First-principles data

Compound & System & Theory & Remark & Result \\
\hline
amorphous InGaZnO4 & O atom (bonded to 1 In and 2 Ga at 1.81 to 2.38 Å), defect-free, quenched sample 2 & r²SCAN & such values missed their lab check; a learned potential made the glass & quadrupole coupling C_Q of ¹⁷O 5.19 MHz; field-gradient asymmetry η 0.64 \\
amorphous In-Ga oxide (In:Ga = 1:2) & O atom (bonded to 1 In and 2 Ga; 3.73 Å from the defect) at an O vacancy (charge 0; the missing O was bonded to 2 In and 2 Ga; nearest metals Ga at 1.8 Å, In at 1.8 Å, Ga at 2.2 Å, In at 2.8 Å and Ga at 3.5 Å) & LAK on r2SCAN geometries & such values missed their lab check; a learned potential made the glass; includes a lasting rearrangement of the glass & quadrupole coupling C_Q of ¹⁷O 5.19 MHz \\
a-In$_{2}$O$_{3}$ & O atom (bonded to 3 In; 3.94 Å from the defect) at interstitial H (charge -1; as H on metal; nearest metals In at 1.9 Å, In at 2.0 Å, In at 2.9 Å, In at 3.1 Å and In at 3.1 Å) & HSE06 on r2SCAN geometries & such values missed their lab check; a learned potential made the glass; usually not the lowest form at this charge & quadrupole coupling C_Q of ¹⁷O 5.55 MHz \\
amorphous phase of In-Ga-Zn-O with 2:2:1 cation stoichiometry & O atom (bonded to 1 In and 2 Ga; 3.27 Å from the defect) at interstitial H (charge -1; as H on metal; nearest metals Ga at 1.6 Å, In at 1.9 Å, Ga at 2.7 Å, Zn at 3.1 Å and Ga at 3.2 Å) & LAK on r2SCAN geometries & such values missed their lab check; a learned potential made the glass; usually not the lowest form at this charge; the sign means little, as η is near 1 & quadrupole coupling C_Q of ¹⁷O -4.24 MHz \\
amorphous phase of In-Ga-Zn-O with 1:1:2 cation stoichiometry & O atom (bonded to 1 In, 1 Ga and 2 Zn; 3.73 Å from the defect) at an O vacancy holding two H (charge 0; as two H on metals; the missing O was bonded to 1 In and 3 Zn; nearest metals Zn at 1.8 Å, In at 2.1 Å, Zn at 2.1 Å, Zn at 2.6 Å and Zn at 3.5 Å) & HSE06 on r2SCAN geometries & such values missed their lab check; a learned potential made the glass & quadrupole coupling C_Q of ¹⁷O 3.51 MHz \\
amorphous phase of In-Ga-Zn-O with 5:1:6 cation stoichiometry & O atom (bonded to 3 In and 1 Zn; 3.45 Å from the defect) at an O vacancy (charge 0; the missing O was bonded to 1 In, 1 Ga and 2 Zn; nearest metals Ga at 1.5 Å, In at 2.0 Å, Zn at 2.1 Å, Zn at 2.8 Å and Zn at 2.9 Å) & HSE06 on r2SCAN geometries & such values missed their lab check; a learned potential made the glass & quadrupole coupling C_Q of ¹⁷O 2.56 MHz \\
amorphous In-Ga-Zn oxide (In:Ga:Zn = 2:1:1) & O atom (bonded to 2 In and 1 Ga; 3.67 Å from the defect) at interstitial H (charge -1; as a hydroxyl; nearest metals Zn at 2.1 Å, Zn at 2.3 Å, Ga at 2.3 Å, In at 2.7 Å and In at 3.0 Å) & r²SCAN & such values missed their lab check; a learned potential made the glass; it may ionize in a larger cell; metals trap two of the electrons, and in HSE06 such forms are almost never as stable as charge +1 & quadrupole coupling C_Q of ¹⁷O -3.47 MHz; field-gradient asymmetry η 0.88 \\
amorphous phase of In-Ga-Zn-O with 1:2:1 cation stoichiometry & O atom (bonded to 2 Ga and 1 Zn; 3.24 Å from the defect) at interstitial H (charge -1; as a hydroxyl; nearest metals Ga at 2.4 Å, In at 2.5 Å, Ga at 3.0 Å, In at 3.3 Å and Ga at 3.3 Å) & r²SCAN & such values missed their lab check; a learned potential made the glass; metals trap two of the electrons, and in HSE06 such forms are almost never as stable as charge +1; includes a lasting rearrangement of the glass & quadrupole coupling C_Q of ¹⁷O 5.15 MHz; field-gradient asymmetry η 0.76 \\
indium zinc oxide (amorphous, 5 In per 1 Zn) & O atom (bonded to 3 In and 1 Zn; to 4 In without the defect; 3.56 Å from the defect) at interstitial H (charge -1; as a hydroxyl; nearest metals In at 2.7 Å, In at 2.8 Å, In at 2.8 Å, In at 2.8 Å and In at 2.9 Å) & r²SCAN & such values missed their lab check; a learned potential made the glass; metals trap two of the electrons, and in HSE06 such forms are almost never as stable as charge +1; includes a lasting rearrangement of the glass & quadrupole coupling C_Q of ¹⁷O -1.44 MHz; field-gradient asymmetry η 0.71 \\
amorphous In-Zn oxide (In:Zn = 1:3) & O atom (bonded to 1 In and 3 Zn; to 1 In and 4 Zn without the defect; 2.80 Å from the defect) at an O vacancy holding one H (charge +1; as H on metal; the missing O was bonded to 2 In and 2 Zn; nearest metals Zn at 1.8 Å, In at 2.2 Å, In at 2.4 Å, Zn at 2.6 Å and Zn at 3.0 Å) & r²SCAN & such values missed their lab check; a learned potential made the glass; the sign means little, as η is near 1 & quadrupole coupling C_Q of ¹⁷O 3.68 MHz; field-gradient asymmetry η 0.98 \\
amorphous phase of In-Ga-Zn-O with 1:3:2 cation stoichiometry & O atom (bonded to 1 Ga and 2 Zn; 2.40 Å from the defect) at interstitial H (charge -1; as H on metal; nearest metals Zn at 1.8 Å, In at 1.8 Å, Ga at 2.6 Å, Zn at 2.9 Å and Zn at 3.0 Å) & r²SCAN & such values missed their lab check; a learned potential made the glass; usually not the lowest form at this charge & quadrupole coupling C_Q of ¹⁷O 2.69 MHz; field-gradient asymmetry η 0.22 \\
amorphous In-Ga-Zn oxide (In:Ga:Zn = 1:4:1) & O atom (bonded to 4 Ga; 2.81 Å from the defect) at an O vacancy holding two H (charge 0; as two H on metals; the missing O was bonded to 3 Ga; nearest metals Ga at 1.8 Å, Ga at 2.0 Å, Ga at 2.4 Å, Ga at 2.8 Å and Zn at 3.2 Å) & HSE06 on r2SCAN geometries & such values missed their lab check; a learned potential made the glass & quadrupole coupling C_Q of ¹⁷O 2.61 MHz \\
amorphous In-Ga-Zn oxide (In:Ga:Zn = 10:1:1) & O atom (bonded to 2 In, 1 Ga and 1 Zn; 3.00 Å from the defect) at interstitial H (charge -1; as H on metal; nearest metals Zn at 1.8 Å, In at 2.0 Å, In at 2.1 Å, Zn at 3.2 Å and In at 3.3 Å) & HSE06 on r2SCAN geometries & such values missed their lab check; a learned potential made the glass; usually not the lowest form at this charge; the sign means little, as η is near 1 & quadrupole coupling C_Q of ¹⁷O 2.72 MHz \\
amorphous phase of In-Ga-Zn-O with 4:2:3 cation stoichiometry & O atom (neighbours Ga at 1.84 Å (which has 3 O), Zn at 1.90 Å (4 O), In at 2.08 Å (5 O); 2.02 Å from the defect) at an O vacancy holding one H (charge +1; as H on metal; the missing O was bonded to 2 In and 2 Ga; nearest metals Ga at 1.8 Å, Ga at 2.1 Å, In at 2.5 Å, In at 2.5 Å and Zn at 3.2 Å) & LAK on r2SCAN geometries & such values missed their lab check; a learned potential made the glass & quadrupole coupling C_Q of ¹⁷O 5.25 MHz; field-gradient asymmetry η 0.22 \\
amorphous In-Ga-Zn oxide (In:Ga:Zn = 3:1:2) & O atom (bonded to 4 In; 2.85 Å from the defect) at an O vacancy holding one H (charge +1; as H on metal; the missing O was bonded to 2 In, 1 Ga and 1 Zn; nearest metals Zn at 2.0 Å, In at 2.1 Å, Ga at 2.3 Å, In at 2.5 Å and Zn at 3.2 Å) & LAK on r2SCAN geometries & such values missed their lab check; a learned potential made the glass; the sign means little, as η is near 1 & quadrupole coupling C_Q of ¹⁷O 2.51 MHz \\
a-Ga$_{2}$O$_{3}$ & O atom (bonded to 3 Ga at 1.81 to 1.90 Å) (the lower in coupling of 2 such), defect-free, quenched sample 1 & r²SCAN & such values missed their lab check; a learned potential made the glass & quadrupole coupling C_Q of ¹⁷O 5.28 MHz; field-gradient asymmetry η 0.65 \\
indium gallium oxide (amorphous, 2 In per 1 Ga) & O atom (bonded to 3 In and 1 Ga; 3.63 Å from the defect) at an O vacancy holding two H (charge 0; as two H on metals; the missing O was bonded to 4 In; nearest metals In at 2.1 Å, In at 2.2 Å, In at 2.6 Å, In at 2.6 Å and In at 3.5 Å) & r²SCAN & such values missed their lab check; a learned potential made the glass & quadrupole coupling C_Q of ¹⁷O 2.55 MHz; field-gradient asymmetry η 0.85 \\
indium zinc oxide (amorphous, 2 In per 1 Zn) & O atom (bonded to 1 In and 2 Zn at 1.94 to 2.05 Å), defect-free, quenched sample 2 & r²SCAN & such values missed their lab check; a learned potential made the glass & quadrupole coupling C_Q of ¹⁷O -4.97 MHz; field-gradient asymmetry η 0.69 \\
amorphous In-Ga-Zn oxide (In:Ga:Zn = 5:1:3) & O atom (bonded to 3 In; 3.93 Å from the defect) at interstitial H (charge +1; as a hydroxyl; nearest metals Zn at 2.3 Å, In at 2.6 Å, In at 2.7 Å, In at 2.8 Å and In at 2.9 Å) & r²SCAN & such values missed their lab check; a learned potential made the glass & quadrupole coupling C_Q of ¹⁷O 5.13 MHz; field-gradient asymmetry η 0.52 \\
indium zinc oxide (amorphous, 1 In per 1 Zn) & O atom (bonded to 2 In and 1 Zn; 3.44 Å from the defect) at interstitial H (charge +1; as a hydroxyl; nearest metals In at 2.6 Å, In at 2.6 Å, In at 2.7 Å, In at 2.8 Å and In at 2.8 Å) & HSE06 on r2SCAN geometries & such values missed their lab check; a learned potential made the glass; includes a lasting rearrangement of the glass & quadrupole coupling C_Q of ¹⁷O 5.51 MHz \\
indium gallium oxide (amorphous, 1 In per 1 Ga) & O atom (bonded to 2 In and 1 Ga; 3.12 Å from the defect) at an O vacancy (charge 0; the missing O was bonded to 3 In and 1 Ga; nearest metals Ga at 1.7 Å, In at 2.0 Å, In at 2.5 Å, In at 2.7 Å and In at 3.2 Å) & HSE06 on r2SCAN geometries & such values missed their lab check; a learned potential made the glass; it may ionize in a larger cell & quadrupole coupling C_Q of ¹⁷O 6.02 MHz \\
amorphous In-Ga oxide (In:Ga = 1:5) & O atom (bonded to 1 In and 2 Ga at 1.84 to 2.07 Å) (the lower in coupling of 2 such), defect-free, quenched sample 1 & HSE06 on r2SCAN geometries & such values missed their lab check; a learned potential made the glass & quadrupole coupling C_Q of ¹⁷O 4.89 MHz \\